DFT results

## a-InGaZnO (In:Ga:Zn = 2:1:3), O atom (neighbours Zn at 1.91 Å (which has 4 O), In at 2.06 Å (5 O), In at 2.14 Å (4 O); 3.15 Å from the defect) at an O vacancy (charge 0; the missing O was bonded to 1 In and 3 Zn; nearest metals In at 1.4 Å, Zn at 1.9 Å, Zn at 2.0 Å, Zn at 2.2 Å and Zn at 3.2 Å), 1 eV broadening, energy scale calibrated to ZnO's measured peak
r2SCAN with half a core hole results
remark: such values missed their lab check; a learned potential made the glass
5th peak energy in O K-XANES (of 5 peaks): 544.1 eV